First-principles data

LiPO$_{2}$ in P4mm, tetragonal / PBE / computed bandgap energy 0.63 eV
ordered Ga$_{0.5}$Al$_{0.5}$As in P3m1, trigonal, -1.6% equibiaxial strain in (0001) / GW (G₀W₀@PBE) / computed bandgap energy 1.60 eV
spinel Y$_{2}$CdSe$_{4}$, applied [110]–[001] shear of +1.5% / GLLB-SC / computed minimum direct energy gap 1.615 eV
SrAg4PbO4 in C2 / MACE-MPA-0 (machine-learned potential) (remark: without LO-TO splitting) / highest phonon wavenumber at q = 0 (without LO–TO splitting) 450 1/cm
ordered Sn$_{0.5}$Ge$_{0.5}$Se$_{2}$, 2D slab, under an in-plane biaxial strain of -2.4% / PBE / strain-induced change in total energy 13.15 meV per atom / avg. in-plane σ$_{2D}$ (tension > 0) -2.241 N/m
orthorhombic MgGeN$_{2}$ in Pna2$_{1}$, orthorhombic, +0.75% equibiaxial strain in (001) / PET-OMat-S (machine-learned potential) / volume per atom 12.2 Å³/atom
Sn3SSe2 in Immm / PBEsol / shear modulus (VRH average) 31.83 GPa / polycrystalline Young's modulus (Hill) 80.53 GPa / ν (Hill average) 0.265 / longitudinal acoustic velocity (polycrystalline average) 4.095 km s⁻¹ / S-wave velocity of the polycrystalline material 2.315 km s⁻¹ / elastic-constant Debye temperature T$_{D}$ 260.6 K
MoTiNa$_{2}$O$_{6}$ in R3, rhombohedral, +1.5% equibiaxial strain in (0001) / PBEsol / computed minimum direct energy gap 2.038 eV
YScGaN3 in P3m1, -3.6% biaxial strain in the (0001) plane, other dimensions held / GW (G₀W₀@PBE) / computed minimum direct energy gap 2.308 eV
LiTlSnP2 in P-4m2 / MACE-MPA-0 (machine-learned potential) / elastic constant C$_{11}$ 20.32 GPa / elastic constant C$_{12}$ 24.45 GPa / elastic constant C$_{13}$ 23.79 GPa / elastic constant C$_{33}$ 55.85 GPa / elastic constant C$_{44}$ -4.16 GPa
face-centered cubic Ni / CHGNet 0.3.0 (machine-learned potential) / longitudinal acoustic velocity (polycrystalline average) 5.825 km s⁻¹ / S-wave velocity of the polycrystalline material 2.753 km s⁻¹ / elastic-constant Debye temperature T$_{D}$ 417.9 K; vs observed: longitudinal speed of sound 6040 m/s (298 K), transverse speed of sound 2990 m/s, Debye temperature 472 K (fcc, 0 K, from elastic constants)
MoWNb in P3m1, trigonal / PBE / electronic DOS in a window of about ±0.2 eV centered on the Fermi energy 0.489 states/eV per atom / mean magnitude of the group velocity on the Fermi surface 7.798 10⁵ m/s